Within optB88-vdW//rev-vdW-DF2, an adsorbate layer of C₂H₅ on RuAl(100) with Al termination (in-plane cell area 1.07 nm²) (remark: not checked against measurements) is found to have an average formation energy per adsorbed species at 8.4 per square nanometre, relative to CH₄ and H₂ in the gas phase of 1.24 eV and an average formation energy per adsorbed species at 9.3 per square nanometre, relative to CH₄ and H₂ in the gas phase of 1.49 eV.

an adlayer of CH3O on Ru(0001) (1.02 nm² cell) was studied in rev-vdW-DF2, where its coverage-dependent average formation energy per adsorbate, θ = 8.8 nm⁻², relative to CH₄, H₂O and H₂ in the gas phase equals 0.72 eV, its coverage-dependent average formation energy per adsorbate, θ = 9.8 nm⁻², relative to CH₄, H₂O and H₂ in the gas phase equals 0.84 eV, its coverage-dependent average formation energy per adsorbate, θ = 10.8 nm⁻², relative to CH₄, H₂O and H₂ in the gas phase equals 1.03 eV and its coverage-dependent average formation energy per adsorbate, θ = 11.8 nm⁻², relative to CH₄, H₂O and H₂ in the gas phase equals 1.18 eV.